DFT results

Task: estimate the r²SCAN result for ZrNb2O5 (R-3).
Answer: E_form -2.94 eV atom⁻¹

Task: estimate the r²SCAN+rVV10 result for Ta4SnAs5 (Pmm2).
Answer: atomic volume 18.4 Å³/atom